{"compound": "BaSr2Sb2", "space_group": "P-3m1", "method": "vdW-DF3-opt1", "θD from elastic constants [K]": 173.0}
{"compound": "Ru3WO8", "space_group": "Immm", "method": "PET-OMAD-S (machine-learned potential)", "θD from elastic constants [K]": 519.1}